First-principles data

[DFT (r2SCAN)] MoRh2Ir [No. 40]: real permittivity ε′ at 633 nm = 9.2, imaginary relative permittivity (2nk) at 633 nm = 53
[DFT (r2SCAN)] HfNbGe [No. 62]: real permittivity ε′ at 633 nm = 3.3, imaginary relative permittivity (2nk) at 633 nm = 21
[DFT (r2SCAN)] La6Zn5Al [No. 65]: real permittivity ε′ at 633 nm = -4.2, imaginary relative permittivity (2nk) at 633 nm = 21
[DFT (r2SCAN)] Ba4Pd3 [I-43d]: real permittivity ε′ at 633 nm = 1.4, imaginary relative permittivity (2nk) at 633 nm = 12
[DFT (r2SCAN)] Hf3CoAl3Si2 [No. 189]: real permittivity ε′ at 633 nm = 7.6, imaginary relative permittivity (2nk) at 633 nm = 25
[DFT (r2SCAN)] TiTaB4 [No. 71]: real permittivity ε′ at 633 nm = -6.7, imaginary relative permittivity (2nk) at 633 nm = 18
[DFT (r2SCAN)] Ta2Nb3B6 [No. 65]: real permittivity ε′ at 633 nm = -0.74, imaginary relative permittivity (2nk) at 633 nm = 20
[DFT (r2SCAN)] CrFeSb [No. 216]: real permittivity ε′ at 633 nm = 9.4, imaginary relative permittivity (2nk) at 633 nm = 13
[DFT (r2SCAN)] MgRuIn4 [No. 140]: real permittivity ε′ at 633 nm = 1.5, imaginary relative permittivity (2nk) at 633 nm = 18
[DFT (r2SCAN)] La2In5Ga [Amm2]: real permittivity ε′ at 633 nm = -15, imaginary relative permittivity (2nk) at 633 nm = 26
[DFT (r2SCAN)] YCu2Si2 [P4/nmm]: real permittivity ε′ at 633 nm = 2.5, imaginary relative permittivity (2nk) at 633 nm = 18
[r2SCAN+rVV10] Ba12In3O4 [No. 204]: real permittivity ε′ at 633 nm = 1.7, imaginary relative permittivity (2nk) at 633 nm = 8.9
[r2SCAN+rVV10] SrAs2 [No. 62]: real permittivity ε′ at 633 nm = 11, imaginary relative permittivity (2nk) at 633 nm = 6.2
[DFT (r2SCAN)] Ti3Ir2Zn [No. 164]: real permittivity ε′ at 633 nm = -2.0, imaginary relative permittivity (2nk) at 633 nm = 20
[DFT (r2SCAN)] Sr3Ag3Ga8 [No. 71]: real permittivity ε′ at 633 nm = -3.1, imaginary relative permittivity (2nk) at 633 nm = 25
[DFT (r2SCAN)] CuAgZn6 [No. 25]: real permittivity ε′ at 633 nm = 1.7, imaginary relative permittivity (2nk) at 633 nm = 25
[DFT (r2SCAN)] Sc6PdAs2S3 [No. 12]: real permittivity ε′ at 633 nm = 2.3, imaginary relative permittivity (2nk) at 633 nm = 8.4
[DFT (r2SCAN)] ZrMn2Ga5 [No. 139]: real permittivity ε′ at 633 nm = 4.9, imaginary relative permittivity (2nk) at 633 nm = 29
[DFT (r2SCAN)] Ti4V2Si3C3 [C2/c]: real permittivity ε′ at 633 nm = 4.8, imaginary relative permittivity (2nk) at 633 nm = 16
[DFT (r2SCAN)] CeCrOS2 [C2/m]: real permittivity ε′ at 633 nm = 11, imaginary relative permittivity (2nk) at 633 nm = 4.3
[DFT (r2SCAN)] CaY5Ru4 [No. 123]: real permittivity ε′ at 633 nm = -2.3, imaginary relative permittivity (2nk) at 633 nm = 13
[DFT (r2SCAN)] La3Ir2Ga3 [Cmcm]: real permittivity ε′ at 633 nm = -1.2, imaginary relative permittivity (2nk) at 633 nm = 19
[DFT (r2SCAN)] Yb3Co2H12 [No. 164]: real permittivity ε′ at 633 nm = 3.4, imaginary relative permittivity (2nk) at 633 nm = 1.0
[r2SCAN+rVV10] CaSb2 [P21/m]: real permittivity ε′ at 633 nm = 3.2, imaginary relative permittivity (2nk) at 633 nm = 28
[DFT (r2SCAN)] Ti3NiIr2ZnAl2 [No. 38]: real permittivity ε′ at 633 nm = 5.3, imaginary relative permittivity (2nk) at 633 nm = 27
[DFT (r2SCAN)] Zr3RuZn2 [No. 164]: real permittivity ε′ at 633 nm = -1.7, imaginary relative permittivity (2nk) at 633 nm = 24
[DFT (r2SCAN)] LaPd2Pt3 [No. 191]: real permittivity ε′ at 633 nm = -7.9, imaginary relative permittivity (2nk) at 633 nm = 27
[DFT (r2SCAN)] Ni8GeSi2 [Immm]: real permittivity ε′ at 633 nm = -10, imaginary relative permittivity (2nk) at 633 nm = 18
[DFT (r2SCAN)] Ca2Mg5Zn2Al [No. 127]: real permittivity ε′ at 633 nm = -19, imaginary relative permittivity (2nk) at 633 nm = 9.6
[r2SCAN+rVV10] Ba3Ge2N2 [No. 11]: real permittivity ε′ at 633 nm = 11, imaginary relative permittivity (2nk) at 633 nm = 6.7
[DFT (r2SCAN)] La3GaO [No. 123]: real permittivity ε′ at 633 nm = -9.8, imaginary relative permittivity (2nk) at 633 nm = 20
[DFT (r2SCAN)] HfNb2C2 [No. 71]: real permittivity ε′ at 633 nm = 4.9, imaginary relative permittivity (2nk) at 633 nm = 17